Calculated properties

compound  space group  system  method  remark  result
amorphous ternary oxide containing indium and gallium in a mole ratio of 1 to 5  -  Ga atom (bonded to 4 O; 2.50 Å from the defect) at an O vacancy with one H 2.2 Å away (charge -1; as H on metal; the missing O was bonded to 3 Ga; the metals nearest to the vacant site are Ga at 1.5 Å, Ga at 1.6 Å, Ga at 2.2 Å, In at 3.2 Å and Ga at 3.4 Å)  HSE06 on r2SCAN geometries  such values missed their lab check; a learned potential made the glass; metals trap two of the electrons, and in HSE06 such forms are almost never as stable as charge +1  quadrupole coupling C_Q of ⁷¹Ga 9.2 MHz
amorphous Ga-Zn oxide (Ga:Zn = 1:2)  -  O atom (bonded to 4 Zn at 1.91 to 2.00 Å), defect-free, quenched sample 3  DFT-r2SCAN  such values missed their lab check; a learned potential made the glass  quadrupole coupling C_Q of ¹⁷O 1.53 MHz; field-gradient asymmetry η 0.36
monoclinic HfO2  P21/c  Nb on Hf's site next to S on O's site, charge +1, on the O site with 3 Hf at 2.04 to 2.14 Å  DFT-r2SCAN  such values missed their lab check  initial-state O 1s binding-energy shift from the perfect crystal (one atom 2.2 Å from the defect's centre, the 3rd highest in value of 3 sorts there) 0.19 eV; initial-state O 1s binding-energy shift from the perfect crystal (one atom 2.2 Å from the defect's centre, the 2nd highest in value of 3 sorts there) 0.43 eV; initial-state O 1s binding-energy shift from the perfect crystal (one atom 2.2 Å from the defect's centre, the highest in value of 3 sorts there) 0.95 eV; initial-state O 1s binding-energy shift from the perfect crystal (one atom 2.3 Å from the defect's centre) 0.35 eV; initial-state O 1s binding-energy shift from the perfect crystal (one atom 2.9 Å from the defect's centre) 0.76 eV; initial-state O 1s binding-energy shift from the perfect crystal (one atom 3.1 Å from the defect's centre) 0.72 eV
wurtzite AlN co-doped with Li (4.17% of cation sites) and P (4.17% of cation sites)  -  zero stress, one Al<sub>44</sub>Li<sub>2</sub>P<sub>2</sub>N<sub>48</sub> SQS supercell, coherent switching path through the planar layered-hexagonal structure  r2SCAN+rVV10  -  mean travel of the anions relative to the cations 1.175 Å; effective charge of an anion over its travel -2.98 e
Sb substituting for W in amorphous W<sub>4</sub>N  -  mean value over the sites sampled  DFT-r2SCAN  a learned potential made the glass  Bader charge of Sb -0.37 e; Bader volume of Sb 19.6 Å³; magnetic moment of Sb 0 μB; distance from Sb to its nearest atom 2.64 Å
the reaction cyclo[CH2CH2CH2CHCH]* → cyclo[CH2CH2CHCHCH]* + H* on Si/Ti-terminated Ti5Si3(0001)  -  -  optB88-vdW//rev-vdW-DF2  the same calculation in rev-vdW-DF2 missed its lab check; the program warned about an electronic state  activation barrier from the adsorbed reactant 0.77 eV; energy of the transition state relative to the gas-phase reactant -1.16 eV
clean Si<sub>0.5</sub>Ge<sub>0.5</sub>(100)-p(2×2) with asymmetric dimers after uptake of 3.3 O/nm²  -  removal of one surface atom as SiO(g), 1.23 nm² supercell  r2SCAN+rVV10  not checked against measurements; a rebuilt layer, which a real surface needn't reach; an upper bound; one random arrangement of the alloy  removal energy (at the easiest site found, with any ligands taken from the surface) 3.73 eV
β-ZrF<sub>4</sub>(100) with one extra ZrF<sub>4</sub> unit  -  reaction Zr(CO)2* + 4 F* → ZrF4(CO)2(g) at the added Zr atom (originally bonded to 6 F), 1.54 nm² supercell  ωB97M-V//r2SCAN+rVV10  not checked against measurements  desorption energy of the etch product 2.30 eV